{"formula": "Si-I", "case": "C at an interstitial site neighboring a substitutional Zn atom (C_i–Zn_Si), charge -1, spin 1/2, about C2v symmetry, nucleus: Zn with 1 C at 1.94 Å and 2 Si at 2.29 Å, part of the defect, 1.94 Å from the atom with the most spin", "xc": "hybrid DFT (HSE06)", "remark": "a lower, rearranged state exists; the isotropic part lacks core polarization", "principal ⁶⁷Zn hyperfine value (smallest in size) [MHz]": -18.7, "principal ⁶⁷Zn hyperfine value (middle in size) [MHz]": -20.3, "principal ⁶⁷Zn hyperfine value (largest in size) [MHz]": -26.0}
{"formula": "InGaZnO4", "sg": "P2/m", "case": "Al on Ga's site next to Zn on Ga's site, Ga and Zn ordered in rows, charge 0, spin 1/2, about Cs symmetry, nucleus: Zn with 4 O at 1.94 to 1.99 Å, part of the defect, 2.54 Å from the atom with the most spin", "xc": "hybrid DFT (HSE06)", "remark": "the isotropic part lacks core polarization", "principal ⁶⁷Zn hyperfine value (smallest in size) [MHz]": -14.7, "principal ⁶⁷Zn hyperfine value (middle in size) [MHz]": -19.4, "principal ⁶⁷Zn hyperfine value (largest in size) [MHz]": -20.7}
{"formula": "wurtzite ZnO", "sg": "P6_3mc", "case": "Mn-for-Zn substitution (Mn_Zn), charge +1, spin 2, about Cs symmetry, nucleus: Zn with 4 O at 1.95 to 2.00 Å, 3.32 Å from the atom with the most spin, mean of 2 alike", "xc": "hybrid DFT (HSE06)", "remark": "the isotropic part lacks core polarization", "principal ⁶⁷Zn hyperfine value (smallest in size) [MHz]": 1.54, "principal ⁶⁷Zn hyperfine value (middle in size) [MHz]": 1.72, "principal ⁶⁷Zn hyperfine value (largest in size) [MHz]": 2.25}